First-principles data

- Ag2CdO4 [I41/a, tetragonal]: r2SCAN+U net moment 0.00 μB per atom
- Pd6S [P21/c, monoclinic]: r²SCAN net moment 0.00 μB per atom
- Mg2ZnTe2S [Cmc21, orthorhombic]: HSE06 net moment 0.00 μB per atom
- Mn3FeGe2 [Ibam]: r2SCAN+rVV10 net moment 0.00 μB per atom
- Ac2BiTe [Pmmn, orthorhombic]: r²SCAN net moment 0.00 μB per atom
- LiSnF3 [P21/c, monoclinic]: r2SCAN+rVV10 net moment 0.00 μB per atom
- SrCuMg14O16 [Pmmm, orthorhombic]: r2SCAN+U net moment 0.00 μB per atom
- ordered Hf0.375Zr0.625N [R-3m, rhombohedral]: r²SCAN net moment 0.00 μB per atom
- ordered In0.5Ga1.5O3 [R3, rhombohedral]: r²SCAN net moment 0.00 μB per atom
- Sb4O5I2 [P21/c, monoclinic]: r2SCAN+D4 net moment 0.00 μB per atom
- barium magnesium tantalum oxide [P63/mmc, hexagonal]: HSE06 net moment 0.00 μB per atom
- ordered Zr0.75Ti0.25Zn [P4/mmm, tetragonal]: r²SCAN (remark: the magnetic order is undecided) net moment 0.00 μB per atom